Computed values

An O atom (bonded to 1 In and 2 Ga; 3.80 Å from the defect) at an O vacancy holding one H (charge -1; as H on metal; the missing O was bonded to 3 In and 1 Zn; nearest metals In at 1.7 Å, Zn at 2.0 Å, In at 2.5 Å, In at 2.7 Å and In at 2.8 Å) in a-InGaZnO4 (low density, 5.53 g/cc) was studied in HSE06 on r²SCAN geometries (remark: such values missed their lab check; a learned potential made the glass; it may ionize in a larger cell; metals trap two of the electrons, and in HSE06 such forms are almost never as stable as charge +1), where its nuclear quadrupole coupling constant C_Q of ¹⁷O equals 6.18 MHz.
Within r2SCAN, an O atom (neighbours Ga at 1.86 Å (which has 5 O), Ga at 1.89 Å (5 O), Zn at 1.98 Å (5 O); 3.01 Å from the defect) at interstitial H (charge -1; as H on metal; nearest metals Ga at 1.6 Å, Ga at 2.4 Å, Ga at 2.9 Å, Ga at 3.0 Å and Zn at 3.1 Å) in amorphous Ga-Zn oxide (Ga:Zn = 5:1) (remark: such values missed their lab check; a learned potential made the glass; usually not the lowest form at this charge) is found to have a nuclear quadrupole coupling constant C_Q of ¹⁷O of -2.90 MHz and an asymmetry parameter η of the electric field gradient tensor of 0.69.